First-principles data

1. gaseous Sn(OH)(Me-amd), name: (N,N'-dimethylacetamidinato)(hydroxo)tin: binary-encounter-Bethe (BEB) theory on G0W0 levels//ωB97X-D3(BJ) (remark: this method missed its lab check) σ_max (total electron-impact ionization) 21.9 Å²